Calculated properties

vacant O site in a stack of non-crystalline HfO2 between Ru(0001) contacts, 3-fold Hf-coordinated site in a-HfO2, 5.5 Å from the electrode's outermost plane at interface 1, 10.5×10¹³ cm⁻² | r²SCAN (remark: one site in one model; the defect moves or rebonds away from this site; includes another atom's leaving its site; includes a wider rearrangement of the stack; a lone defect's would differ; not checked against measurements) | formation energy at the electrode's Fermi level (against O2 molecules): 3.92 eV | scavenging energy to move this site's O into the electrode (negative if favourable) (between the electrode's inner atoms): 4.84 eV | energy to move this site's O to the nearer interface (negative if favourable): 0.27 eV
amorphous Ga-Zn oxide (Ga:Zn = 1:1), O atom (neighbours Ga at 1.91 Å (which has 4 O), Ga at 1.91 Å (4 O), Zn at 2.01 Å (3 O), Zn at 2.14 Å (4 O); 2.68 Å from the defect) at an O vacancy holding one H (charge +1; as H on metal; the missing O was bonded to 1 Ga and 3 Zn; nearest metals Zn at 1.7 Å, Zn at 1.8 Å, Zn at 2.6 Å, Ga at 3.2 Å and Ga at 3.2 Å) | r²SCAN (remark: not checked against measurements; a learned potential made the glass; includes a lasting rearrangement of the glass; without the cell's charged background, about 0.2 eV higher per unit of positive charge; with the core hole its sign may differ) | initial-state O 1s binding-energy shift (relative to its element's mean in the defect-free film): 0.86 eV | initial-state O 1s binding-energy shift (relative to the same atom without the defect): 0.96 eV
dissociation of adsorbed C2H4 into 2 adsorbed CH2 on Rh(211) | r2SCAN+rVV10//rev-vdW-DF2 (remark: the same calculation in rev-vdW-DF2 missed its lab check; the slab's lower magnetic state isn't used) | activation barrier from the adsorbed reactant: 1.17 eV | energy of the transition state relative to the gas-phase reactant: -0.71 eV
gas-phase dissociation SiMe2(OiPr)⁻ → SiMe2 + OiPr⁻ | ωB97M-V//ωB97X-D3(BJ) (remark: not checked against measurements) | dissociation energy at 0 K: 3.02 eV
alpha-quartz silica (P3_221), interstitial F, ground-state configuration along the migration path | r²SCAN (remark: a rival form or path lies close; not checked against measurements) | relaxation volume (charge -1, Fermi level at the valence band top): 22.6 Å³ | relaxation volume (charge -1, Fermi level at the conduction band bottom): 7.7 Å³
Te-substituted anatase TiO2 (1 Te on Ti sites per 8 formula units), space group P-42m, zero stress, ideal anatase axes with a ≤ b | LDA (remark: the same calculation in r2SCAN+rVV10 missed its lab check; functionals disagree on whether it's polar; the gap is narrow, which makes responses unsure) | soft-mode share of the ionic permittivity along a: 0.36 | soft-mode share of the ionic permittivity along b: 0.36 | soft-mode share of the ionic permittivity along c: 0.26
aqueous-phase scission of the silicon–oxygen bond in Si(OSiH3)(OH)2-OH (a molecular model for SiO2) by HF, extra explicit waters: 3, etchant: 1 M, mechanism: associative | DLPNO-CCSD(T)/CBS//B3LYP-D4 plus ωB97M-V/SMD solvation (remark: this method missed its lab check) | Gibbs energy of the reactant complex relative to the separated reactants (25 °C): 21.7 kJ/mol | Gibbs energy of the first transition state relative to the separated reactants (Si-F forms and 2 H transfers, 25 °C): 65.7 kJ/mol | Gibbs energy of the first intermediate relative to the separated reactants (adduct, 25 °C): 48.6 kJ/mol | Gibbs energy of the second transition state relative to the separated reactants (H transfer, 25 °C): 53.2 kJ/mol | Gibbs energy of the second intermediate relative to the separated reactants (adduct, 25 °C): 19.0 kJ/mol | Gibbs energy of the third intermediate relative to the separated reactants (adduct, 25 °C): 20.8 kJ/mol
bimolecular gas-phase exchange SiHCl3 + Al(C2H5)3 → SiHCl2CH2CH3 + Al(C2H5)2Cl | r2SCAN-D4//ωB97X-D3(BJ) (remark: not checked against measurements) | activation enthalpy at 298 K (from separated reactants, singlet path): 45.8 kJ/mol